Simulation summary

Task: estimate the DFT-r2SCAN result for a neutral V_O center (3-fold site) in Na2ScCrO4 (P2/m) (supercell size: 32 atoms).
Answer: net spin moment of the cell 12 μB and largest spin moment on one atom 2.660 μB

Task: estimate the r2SCAN+D3(BJ) result for a neutral V_Br center (site 2 of 2) in Ga2PbBr6 (R3) (supercell size: 36 atoms).
Answer: net spin moment of the cell 1 μB and largest spin moment on one atom 0.203 μB

Task: estimate the DFT-r2SCAN result for a neutral V_Al center (site 2 of 2) in In3Al3B2N8 (Cmm2) (supercell size: 32 atoms).
Answer: net spin moment of the cell 3 μB and largest spin moment on one atom 0.448 μB

Q: What does DFT-r2SCAN give for a Zn_Al center in CoNi3Al4 (Cmmm) (6.25% Zn doping) (remark: doubtful)?
A: The net spin moment of the cell is 5.684 μB.

Task: estimate the DD-r2SCANH result for a neutral Al_P center (site 2 of 2) in GaAl5N4P2 (Cm) (supercell size: 24 atoms) (remark: doubtful).
Answer: net spin moment of the cell 0.500 μB and largest spin moment on one atom 0.096 μB

Task: estimate the SCAN+rVV10 result for a vanadium atom occupying a Sn lattice site in SnPtO4 (P2/m) (1 of 4 replaced).
Answer: net spin moment of the cell 1 μB and largest spin moment on one atom 1.036 μB

Task: estimate the DFT (LDA) result for a Sn_I center in IOF3 (iodine oxide trifluoride) (P212121) (25% Sn doping).
Answer: net spin moment of the cell 1 μB and largest spin moment on one atom 0.198 μB

Task: estimate the r2SCAN+D3(BJ) result for an As_Ge center in Sr3GeO (Imma) (1 of 8 replaced) (remark: doubtful).
Answer: net spin moment of the cell 0.500 μB and largest spin moment on one atom 0.015 μB